Calculations on the gas-phase reaction CH2CCHNCH2 → CH2CCH + CH2N with a collision-limit estimate on ωB97M-V//PBE0-D3(BJ) with Lindemann falloff (remark: not checked against measurements) yield a log10(k_max / s⁻¹) at 300 °C in 100 Pa N2, with k_max an upper bound on the rate constant of -6.3.

With LDA on rescaled PBEsol geometries, we obtain for the close-packed B-type step (triangular microfacet) on the Ti-terminated (111) surface of TiN [No. 225] (unreconstructed, one layer high, from the vicinal (331) surface with terraces 6.0 Å wide, lowest-energy edge termination in PBEsol at midway chemical potentials, whose least coordinated atom is Ti with 3 neighbours, with 0.67 more N atoms per period than the crystal and its terraces would have) (remark: such dipoles came out smaller than the few measured ones) a step dipole moment per repeat unit (positive when it reduces the work function) of 0.406 D.

Calculations on the (H(i) + Ca(Hf)) complex in monoclinic HfO2 (net spin 1 μB at charge 0 and 0 μB at charge -1) with r²SCAN + one-dimensional multiphonon theory with HSE06 coupling (remark: one charge is never the lowest (negative U); the host also self-traps holes; from an extrapolated curve; such values missed their lab check badly, and real capture can be far faster) yield a σp(T = 300 K) for direct multiphonon capture of a hole at a defect of charge -1 of 1.4e-15 cm².

Calculations on In at the Σ19 symmetric tilt grain boundary of bcc Mo with boundary plane (116) and tilt axis [1-10] (substituting on the most compressed Mo site, one solute atom per 0.61 nm²) with r²SCAN (remark: this method missed its lab check) yield a segregation energy relative to a substitutional site in bulk Mo (negative = favorable segregation) of -0.23 eV.

Calculations on one impact of a neutral 25 eV Ar atom on H-terminated Si(111) with 5.2 H per nm² replaced by Br (incident along the normal, on a line that passes 0.73 Å from Br 2.2 Å above the top and 0.72 Å from Si at the top, slab at 0 K, depths below the host's highest atom, negative above it) with r²SCAN molecular dynamics (remark: one trajectory, not a mean) yield a potential energy change ΔV at 139.9 fs along the trajectory of 14.19 eV and a potential energy change ΔV at 474.3 fs along the trajectory of 9.05 eV.

With r²SCAN ΔSCF on r²SCAN+rVV10 geometries, we obtain for a Cl atom (in Cl2Ga; bonded to Ga) of reacted GaCl3 (split into Cl2Ga (on Co and Si) and Cl (on Co and Si)) on clean CoSi2(111) with the surface stacking sequence Si/Co/Si (coverage 0.91 per nm²) (remark: its lab check passed, but had no case like this; other products may be lower) a Cl 2p3/2 BE (vs. EF, one-point calibration to experiment) of 198.63 eV.

Calculations on the surface step SiHCl3* → SiHCl2* + Cl* on the Ni termination of δ-Ni2Si(100) (cell axes b < a < c) covered beforehand with 5.7 CO per nm² (1.05 nm² cell) with RPBE//rev-vdW-DF2 (remark: not checked against measurements; the layer rearranges into a higher form than its reference, and a lower one may exist; it may split as it lands) yield an energy of reaction with all species adsorbed separately of -0.57 eV.

With r²SCAN with HSE06 band edges, we obtain for the point defect Cr(Zn) in ordered Mg0.5Zn0.5O [No. 26] (an ordered alloy, with the pure elements as reservoirs) (remark: an unsure finite-size correction; not checked against measurements) a defect formation energy E^f for a mid-gap Fermi level of -0.85 eV and an equilibrium charge state for a mid-gap Fermi level of 2 e.

Calculations on the SiON wet-etch step in which H2F3⁻ cleaves the Si-O bond of the model cluster Si(NH2)(OH)2-OSiH3 in water (3 further explicit waters, etchant at 1 mol/L, associative path) with LC-ωPBE-D3(BJ)/SMD//B3LYP-D4 (remark: this method missed its lab check) yield a Gibbs free energy of the third intermediate (adduct) relative to the separated reactants at 25 °C of -22.5 kJ/mol, a ΔG‡ of TS4 (Si–O bond scission) measured from the separated reactants at 25 °C of -0.5 kJ/mol and a Gibbs free energy of the product complex relative to the separated reactants at 25 °C of -34.9 kJ/mol.

Calculations on the ligand transfer F* + Ga(NMe2)3 → NMe2* + GaF(NMe2)2, which hands NMe2 to a top Al atom (originally bonded to 4 F and 2 O) on amorphous-phase AlOF (1.39 nm² cell) with rev-vdW-DF2//r²SCAN+rVV10 (remark: not checked against measurements; one site of one small amorphous model; the starting site has a lower form) yield an adsorption energy of the reactant in the initial state, negative when bound of -3.06 eV, an overall reaction energy, separated reactants to separated products of 0.01 eV, a ΔE from separated reactants to adsorbed products, prior to desorption of -1.75 eV and an energy change on desorption of the gaseous product of 1.76 eV.

Calculations on InAlP2 (P-4m2) with C on 6.25% of the In sites (6.8×10²⁰ cm⁻³) (ordered alloy, periodic array of neutral dopants, at the undoped r2SCAN lattice, site symmetry m) with r²SCAN (remark: not checked against measurements; another form is close in energy, and other methods may prefer it) yield an average C nearest-neighbor distance of 2.167 Å, a distance from C to its closest neighboring atom of 1.877 Å, a longest C nearest-neighbor bond length of 3.024 Å, a C offset from the regular lattice position of 0.66 Å, a M_tot per dopant of 1 μ_B and a mean bond distance between the atom to be replaced and its first neighbours in the perfect host crystal of 2.538 Å.

With r²SCAN+rVV10, we obtain for the reaction O-H* + O-BCl2* → (O)2BCl* + HCl (later ligand exchange; following O-H* + BCl3 → O-BCl2* + HCl; the grafted B is bonded to one O of the surface) on hydroxyl-terminated α-Al2O3(0001), 15.3 bridging OH per nm² (1.37 nm² cell) (remark: not checked against measurements) a reaction energy to the separated products at the best site found of -0.09 eV.

With DD-r²SCAN, we obtain for the (v(In) + Ti(In)) complex in bixbyite In2O3 (on the In site with 6 O neighbours at a mean 2.18 Å and the In site with 6 O neighbours at a mean 2.19 Å, net spin 1 μB at charge +1 and 0 μB at charge 0) (remark: one charge is never the lowest (negative U); the host also self-traps holes; such values missed their lab check) a vertical emission energy for radiative capture of a hole by the defect in charge state 0 of 0.82 eV.

Calculations on C bound to the Si vacancy in NiSi2 [No. 225] (C next to 4 Si, one Ni atom moved from its own site to a site of Si, including the vacancy's formation, C taken from CH4 with release of H2, removed Si referred to the pure element) with r²SCAN+rVV10 on rescaled r²SCAN geometries (remark: not checked against measurements) yield a solution energy without ZPE correction of 4.26 eV and a ΔE_sol (with r2SCAN ZPE correction) of 3.71 eV.

With collision-limit rate theory on ωB97M-V//ωB97X-D3(BJ), we obtain for the protolytic cleavage of a ligand from YCl3 by HN(CH3)2 yielding Y(N(CH3)2)Cl2 and HCl in the gas phase (remark: this method missed its lab check on rates; no saddle was found, and the real rate may be far lower; the pair may be trapped as a complex) a log10 per-collision reaction probability (upper bound, 100 °C, high-pressure limit) of -15.9, a log10 per-collision reaction probability (upper bound, 200 °C, high-pressure limit) of -12.7, a log10 per-collision reaction probability (upper bound, 300 °C, high-pressure limit) of -10.6 and a log10 per-collision reaction probability (upper bound, 400 °C, high-pressure limit) of -9.2.

With r²SCAN+rVV10//rev-vdW-DF2, we obtain for Al(CH3)3* → Al(CH3)2* + CH3* over RhAl(110) terminated by Al and Rh, CH2CHCH2 precoverage 3.0 nm⁻² (1.01 nm² cell) (remark: this method puts whole depositions too far uphill) an energy of reaction with all species adsorbed separately of -0.43 eV.

With ωB97M-V/SMD//B3LYP-D4, we obtain for the second intermediate in the aqueous cleavage of the Si-C bond of SiF3-C(SiH3)3 (a cluster model of SiC or SiCO) by F⁻ (3 further explicit waters, etchant at 1 mol/L, associative path; at this point: adduct) a Wiberg bond index (WBI) for the Si-C bond to the departing group of 0.63, a partial charge on the central Si from IAO population analysis of 1.89 e, a net atomic charge of the leaving C from IAO population analysis of -1.43 e and a Wiberg bond order of the new Si–O bond of 0.35.

With HSE06, we obtain for the (v(Ge) + Si(Ge)) complex in Ge (net spin 0 μB at charge 0 and 1 μB at charge -1, in a metastable form at charge -1) (remark: the spin is unsure; the pair isn't bound at some charges; depends on the cell's size; such energies were too low in their lab check) a photon energy of vertical emission on electron capture at charge 0, if radiative of 0.54 eV, a vertical electron photoionization energy of the defect in charge state -1 of 0.62 eV, a vertical emission energy for radiative capture of a hole by the defect in charge state -1 of 0.17 eV and a vertical photoionization energy for hole emission from charge state 0 of 0.26 eV.

Calculations on the reaction PH2* → PH* + H* (decomposition of an adsorbed fragment; the group's H moves to a surface Si atom that is bonded to its site) at the two atoms of one dimer (Si-PH2 and bare Si) on 3C-SiC(001)-2×1 with the rest of the surface covered by H (1.52 nm² cell) with transition-state theory on HSE06-D3(BJ)//r²SCAN+rVV10 (remark: r2SCAN+rVV10 missed its lab check on barriers; the reference surface relaxed to a lower form) yield a log10 of the rate constant in s⁻¹ at 1100 °C of 9.5, a log10 of the rate constant in s⁻¹ at 1350 °C of 10.0 and a log10 of the rate constant in s⁻¹ at 1600 °C of 10.5.

With r²SCAN, we obtain for a Ga atom (bonded to 4 O; 1.98 Å from the defect) at an O vacancy (charge +2; the missing O was bonded to 2 Ga and 1 Zn; nearest metals Ga at 2.0 Å, Zn at 2.1 Å, Zn at 2.7 Å, Ga at 3.2 Å and Ga at 3.2 Å) in amorphous phase of In-Ga-Zn-O with 2:3:1 cation stoichiometry (remark: such values missed their lab check; a learned potential made the glass; includes a lasting rearrangement of the glass; the sign means little, as η is near 1) a quadrupole interaction constant C_Q of the ⁷¹Ga nucleus of -17.7 MHz and an asymmetry parameter η of the electric field gradient tensor of 0.99.

Calculations on the point defect Ca(Al) in AlSb with DD-RSH-CAM (remark: spin-orbit coupling matters here, and is left out; a charge may not be stable; this method missed its lab check) yield a (0/-) acceptor level above the valence band of 0.23 eV and a (0/-) acceptor level below the conduction band of 1.56 eV.

With binary-encounter-Bethe (BEB) theory on G0W0 levels//ωB97X-D3(BJ), we obtain for gaseous VCl3I (name: trichloroiodovanadium) (remark: not checked against measurements) a peak total electron-impact ionisation cross-section of 18.5 Å² and an electron energy at the ionization cross section maximum of 68 eV.

With r²SCAN on r²SCAN+rVV10 geometries, we obtain for a C atom (bonded to 3 H and N; one of 6 alike) of intact adsorbed ZrCp(NMe2)3 on Al(111) (clean surface) (coverage 0.91 per nm²) (remark: partly dissociated, with a bond stretched by over 18%; the hole is probably overscreened in this small cell) a final-state partial charge on C from Bader analysis, including the charge of the core hole of -0.80 e and an increase in the adsorbate's Bader electron population with the core hole (an overestimate of the charge transfer) of 0.65.

With PBEsol ΔSCF on r²SCAN+rVV10 geometries, we obtain for a C atom (in C6H14N; bonded to H, N and 2 C; one of 2 alike) of the adsorbed product of the step SiH3(NiPr2) → SiH3* + NiPr2* on Cu(111) (clean surface) (coverage 1.14 per nm²) (remark: its lab check passed, but had no case like this; the product may have lower forms) a C 1s BE (vs. EF, one-point calibration to experiment) of 285.11 eV.

With transition-state theory on r²SCAN+rVV10, we obtain for the reaction Si-C + HBr → Si-Br + H-C of one molecule with one Si-C bond in amorphous SiOCN (hydrogen content 11 at.%, cell composition Si40O40N18C10H14) (at one 1.98 Å bond picked for a low transition state and for a low product, with the attacked Si bonded to 2 O, 1 N and 1 C, and the leaving C to 2 H and 2 Si at angles of 97°, 109° and 140° to the bond) (remark: not checked against measurements; the glass is a bond-switching model; no tunnelling or back reaction) a log10(A/s⁻¹) at 900 °C (ZPE term included in A) of 12.6.

Calculations on the removal of one surface atom as NiF2(g) on F-covered NiAl(110) at a coverage of 17.3 F atoms/nm², starting from the clean surface (0.92 nm² cell) with r²SCAN+rVV10 (remark: not checked against measurements; a rebuilt layer, which a real surface needn't reach; an upper bound) yield a minimum removal energy over the sites sampled, any ligands coming from the surface of 7.53 eV.

Calculations on the reaction Si3H8* → SiH3SiH2SiH2* + H* on Si-terminated tetragonal WSi2(112) precovered with 12.9 O per nm² (1.24 nm² cell) with harmonic transition-state theory on optB88-vdW//rev-vdW-DF2 (remark: the same calculation in rev-vdW-DF2 missed its lab check on clean surfaces' barriers; the surface itself rearranges; it may split as it lands; may include a further rebuilding of the surface) yield a log10(kf/s⁻¹) at 200 °C of -0.7, a log10(kf/s⁻¹) at 300 °C of 1.6 and a log10(kf/s⁻¹) at 400 °C of 3.3.

Calculations on the reactant complex of the gas-phase protolysis In(CH3)3 + H2O2 → In(CH3)2(OOH) + CH4 (singlet) with ωB97X-D3(BJ) yield a d(H–C) for the bond formed by the reaction of 2.22 Å and a Mayer bond index of the H-C bond that the reaction creates of 0.06.

With r²SCAN on HSE06 geometries, we obtain for the (N(B) + Al(B)) complex in hexagonal BN (at the measured lattice, charge -1, spin 1/2, about C1 symmetry, nucleus: N with 3 B at 1.43 to 1.48 Å, 1.48 Å from the atom with the most spin, the lower in isotropic coupling's size of 2 such) (remark: this charge is never the stable one; a lower, rearranged state exists; in a test radical the isotropic part was over 25% off the all-electron value) a ¹⁴N Fermi contact hyperfine constant of 12.2 MHz and a ¹⁴N anisotropic hyperfine constant b (A∥ = a + 2b) of 2.20 MHz.

Calculations on the (C(O) + C(O)) complex in monoclinic ZrO2 [No. 14] (charge +1, spin 1/2, on the O site with 3 Zr at a mean 2.09 Å and the O site with 3 Zr at a mean 2.09 Å, about C1 symmetry, nucleus: Zr with 5 O at 2.09 to 2.20 Å and 2 C at 2.24 to 2.33 Å, 2.33 Å from the atom with the most spin) with HSE06 (remark: hardly checked against measurements for such a metal; much of the isotropic part may be the PAW potential's error; the isotropic part is numerically unsure by about 3 MHz; the orbital term is left out, and may be large; the isotropic part lacks core polarization) yield an a_iso(⁹¹Zr) of 31.4 MHz.

With rev-vdW-DF2, we obtain for Pd substituting for one Si atom at a depth of 1.9 Å in Si-terminated PtSi(011) (axes b < a < c) (remark: this method missed its lab check on pure metals) a substitutional formation energy E_form (Pd supplied by solid palladium, Si removed to solid silicon) of 1.15 eV and an energy change on moving the impurity to this site from an equivalent site 5.1 Å below the surface of 0.21 eV.

With r²SCAN, we obtain for an O atom (bonded to 2 In and 1 Ga; 2.83 Å from the defect) at an O vacancy with one H 2.6 Å away (charge -1; as H on metal; the missing O was bonded to 2 In and 1 Ga; the metals nearest to the vacant site are Ga at 1.6 Å, In at 1.9 Å, In at 2.0 Å, Ga at 3.6 Å and In at 3.7 Å) in amorphous In-Ga-O with In:Ga = 1:1 (remark: not checked against measurements; a learned potential made the glass; metals trap two of the electrons, and in HSE06 such forms are almost never as stable as charge +1; without the cell's charged background, about 0.2 eV higher per unit of positive charge; with the core hole its sign may differ) an initial-state contribution to the O 1s binding energy shift from the average over O atoms in the defect-free film of -0.28 eV and an initial-state O 1s core-level shift (CLS) from the same atom's binding energy in the pristine structure of -0.11 eV.